Calculated properties

## hexagonal La2O3 (space group P-3m1, No. 164), (0001)-oriented surface, 6.0 Å thick
HSE06@PBE results
computed VBM–CBM gap: 5.41 eV
expt.: bulk La2O3 (P-3m1): band gap 6.0 eV (approximate)

## ScTaB2 (space group Pmn21)
PBE results
computed VBM–CBM gap: 0.00 eV